LDA run on wurtzite Al0.67Sc0.33N with 8.33% Y on the cation sublattice, (0001) film with εxx = εyy = +2% in the film plane, one Al28Sc16Y4N48 SQS supercell, all dipoles reversed together via the layered hexagonal structure (remark: not checked against measurements) finished: polarization reversal barrier = 75.2 meV per formula unit, ΔE(reversed − initial), same dopant site occupancy = 3.7 meV per formula unit
r2SCAN on HSE06 geometries run on α-Al2O3, C-on-Al substitution neighboring a native O interstitial, charge +2, spin 1/2, about C1 symmetry, nucleus: C with 4 O at 1.37 to 1.41 Å, part of the defect, 2.83 Å from the atom with the most spin finished: atomic spin population (Voronoi partitioning) = 0.001 electrons
r2SCAN+rVV10 run on polar Pca2₁ phase of Hf0.5Zr0.5O2 with 12.5 cat.% In and 12.5 cat.% Nb, no applied stress, one quasirandom Hf12Zr12In4Nb4O64 supercell, single-domain homogeneous reversal by way of the T phase (P4_2/nmc) finished: VTS per cation = 33.70 Å^3, computed Eg (at the transition state) = 3.58 eV
ωB97M-V/SMD//B3LYP-D4 with no outer waters run on [VO(C6H5O2)(OH)2](aq), tetrahedral, singlet, ligand bound by 1 phenolic O, protonated at phenolic O; ligand, in any protonation state: catecholate finished: Wiberg bond order from V to the ligand's phenolic O = 0.86, V–oxo Wiberg bond index = 2.02, min. V–O(hydroxo) Wiberg bond order (WBO) = 0.94, maximum vanadium–hydroxide bond order (Wiberg) = 0.95
RPBE run on fluorite-type CoSi2 (No. 225), Ga-on-Co substitution (remark: not checked against measurements) finished: principal value of the isotropic elastic dipole tensor, P (positive = expansive) = 11.3 eV
LAK on r2SCAN geometries run on Ga-Zn-O in the amorphous phase (Ga:Zn at. ratio 2:1), O atom (of a hydroxyl; neighbours Ga at 1.86 Å (which has 4 O), Zn at 1.93 Å (4 O); H at 1.001 Å; 1.0 Å from the defect) at interstitial H (charge +1; as a hydroxyl; nearest metals Zn at 2.3 Å, Ga at 2.4 Å, Zn at 2.6 Å, Zn at 2.8 Å and Ga at 3.1 Å) (remark: such values missed their lab check; a learned potential made the glass) finished: ¹⁷O NMR quadrupolar coupling parameter C_Q = 5.76 MHz, η (EFG) = 0.67
optB86b-vdW on r2SCAN geometries run on trigonal Nb2N (No. 162), Ni-on-Nb substitution (remark: not checked against measurements) finished: Ni impurity formation energy, referenced to bulk Ni and bulk Nb = 2.34 eV
HSE06 ΔSCF run on atomistic model 4 of SiO2 on the basal planes of 4H-SiC, C atom (bonded to 4 Si at 1.83 to 1.91 Å; 2.7 Å from the defect's centre; 1.4 Å into the 4H-SiC from the interface at the Si face (0001) of 4H-SiC) at a C dangling bond (backed by three Si, a C adatom on the hollow site) (charge -1; 0.4 Å into the amorphous SiO2 from the interface at the Si face (0001) of 4H-SiC) in a stack (remark: atoms' shifts narrowly missed their lab check; one small model of the interface) finished: C 1s binding energy minus its average over interior sites of the 4H-SiC without the defect = -1.03 eV
r²SCAN run on amorphous In-Ga-Zn-O (In:Ga:Zn = 1:3:2), O atom (bonded to 2 Ga and 1 Zn; 3.59 Å from the defect) at an O vacancy (charge +2; the missing O was bonded to 1 In, 1 Ga and 1 Zn; nearest metals In at 2.2 Å, Ga at 2.5 Å, Zn at 2.7 Å, Zn at 3.0 Å and Ga at 3.8 Å) (remark: such values missed their lab check; a learned potential made the glass; includes a lasting rearrangement of the glass) finished: ¹⁷O NMR quadrupolar coupling parameter C_Q = 6.34 MHz, η (EFG) = 0.25
RPBE on rescaled r2SCAN geometries run on orthorhombic IrSi (No. 62), N interstitial defect, lowest-energy site, N coordinated by 1 Si and 3 Ir, N from NH3 with H2 as by-product (remark: not checked against measurements) finished: E_sol (no ZPE) = 2.93 eV, solution energy with zero-point vibrational energy (ZPVE) evaluated at the r2SCAN level = 2.54 eV
rev-vdW-DF2//r2SCAN+rVV10 run on otherwise clean Si(001)-2×1 with one C atom replacing the atom at the nearest equivalent top site not bonded to the site, reaction H* + H* → H2(g) (recombinative desorption) at neighbouring atoms of two dimers in one row (Si-H and Si-H), 2.36 nm² simulation cell (remark: r2SCAN+rVV10 missed its lab check on barriers; a bare dimer is flat rather than buckled in some state; a state with two lone dangling bonds may have a lower, spin-polarized form) finished: forward activation energy = 2.01 eV, reverse reaction barrier relative to the adsorbed product state = 0.10 eV
ωB97M-V//ωB97X-D3(BJ) run on gaseous SnH2F, name: fluorodihydridotin finished: Sn 5p weight in the excess-electron MO of the relaxed anion = 54 %, Sn 5s weight in the excess-electron MO of the relaxed anion = 22 %, H 1s weight in the excess-electron MO of the relaxed anion = 16 %, F 2p weight in the excess-electron MO of the relaxed anion = 6 %, r.m.s. radius of the attached electron's orbital in the geometry-optimised anion = 1.9 Å
TASK on r2SCAN geometries run on ZnO:Mo (P63mc, [Mo] = 1.2×10²¹ cm⁻³, 2.78% of Zn sites), ordered doping, neutral 3m-symmetry centers, lattice parameters constrained to undoped r2SCAN values, excluding spin-orbit coupling (remark: not checked against measurements; dopant states pin the Fermi level, so the carrier count is an estimate) finished: total magnetic moment per dopant = 2.4 μB, spin magnetic moment at the Mo site = 1.98 μB, magnetic moment on the neighbours of Mo = 0.03 μB
RPBE//r2SCAN+rVV10 run on β-Si3N4(0001) with 6.0 NH2 and 6.0 NH per nm², after replacing 4.0 NH2 per nm² by F, removal of one surface atom as SiF4(g), 1.50 nm² cell (remark: not checked against measurements; an upper bound) finished: E_removal (easiest site found, any ligands from the surface) = 10.17 eV
RPBE//rev-vdW-DF2 run on cleavage of chlorine from surface-bound SiCl3N(CH3)2, with SiCl2N(CH3)2 and Cl both staying adsorbed, on tetragonal WSi2(112) terminated by silicon (remark: not checked against measurements) finished: reaction energy relative to isolated adsorbed species, without coadsorbate interactions = -1.34 eV
rev-vdW-DF2 run on ligand dissociation step Mo(acac)2* → Mo(acac)* + acac* over Mo(110), acac: acetylacetonate (remark: this method missed its lab check; only an estimate, as no saddle converged) finished: reaction barrier measured from the adsorbed reactant = 1.87 eV
HSE06 (relaxed in HSE06) run on N on O's site in amorphous In2O3, at an O site originally bonded to In at 2.09 Å, In at 2.14 Å, In at 2.21 Å, In at 2.27 Å (remark: a learned potential made the glass; not checked against measurements, and a related check on crystals missed; one site in one model) finished: effective electron correlation energy (U) = -0.78 eV
r²SCAN run on orthorhombic TiSi2 (No. 63), C-on-Si substitution, Si (4c), 1NN: Si, 2.51 Å (remark: not checked against measurements) finished: formation energy relative to the most stable C site in the extreme Ti-rich limit, where a native defect has zero formation energy = 1.27 eV, formation energy relative to the most stable C site in the extreme Si-rich limit, where a native defect has zero formation energy = 2.00 eV, defect formation energy relative to the lowest-energy C site, with chemical potentials halfway between their extremes = 1.27 eV
r2SCAN-D4//ωB97X-D3(BJ) run on gas-phase dissociative ionization e⁻ + AlCl2(OMe) → AlCl2 + OCH3⁺ (rearranged) + 2 e⁻ (remark: not checked against measurements) finished: thermochemical threshold at 0 K = 11.97 eV
r²SCAN run on amorphous In-Ga-Zn-O (In:Ga:Zn = 5:1:3), In atom (bonded to 5 O; 3.82 Å from the defect) at interstitial H (charge +1; as a hydroxyl; nearest metals Ga at 2.4 Å, Zn at 2.5 Å, Zn at 2.6 Å, Zn at 3.1 Å and Ga at 3.2 Å) (remark: such values missed their lab check, which had only other elements; a learned potential made the glass; includes a lasting rearrangement of the glass; the sign means little, as η is near 1) finished: ¹¹⁵In C_Q = 143 MHz, η (EFG) = 0.91
LDA on PBEsol geometries run on Co (P63/mmc), randomly placed interstitial C atoms, 3.1 per 100 lattice sites, begun with parallel moments finished: magnetic moment magnitude averaged over atoms = 1.41 μB, max. abs. site magnetic moment = 1.59 μB
r2SCAN with semicore states run on a-InGaZnO4 (cooling rate 3 K/ps), Ga atom (bonded to 4 O at 1.83 to 1.88 Å), pristine, quenched model 5 (remark: such values missed their lab check; a learned potential made the glass) finished: nuclear quadrupole coupling constant C_Q of ⁷¹Ga = 13.5 MHz
r2SCAN-D4//ωB97X-D3(BJ) run on gas-phase dissociative electron attachment e⁻ + SiH2(NCMe) → SiH2⁻ + MeCN, NCMe: acetonitrile (remark: not checked against measurements) finished: thermochemical threshold at 0 K = -0.23 eV
r2SCAN ΔSCF run on TiN(001)/amorphous HfO2/TiN(001) with an excess of 5.2 O atoms nm⁻², Hf atom (bonded to 6 O at 1.96 to 2.45 Å; 5.5 Å into the amorphous HfO2 from the electrode's outer plane) in a stack (remark: atoms' shifts narrowly missed their lab check; one small model of the interface; the stack has a lower, rebuilt form; the oxide's binding energies are probably too high) finished: Hf 4f binding energy relative to gas-phase HfF4 (solid referenced to the Fermi level, gas to the vacuum level) = -8.87 eV